formula  space group  functional  remark  alloy formation enthalpy from the R3̄m parent compounds PbIn₂O₄ and BaIn₂O₄ [meV/atom]
BaPbIn₄O₈  P2/m  BEEF-vdW  doubtful: it includes the strain energy of another functional's geometry  -5.957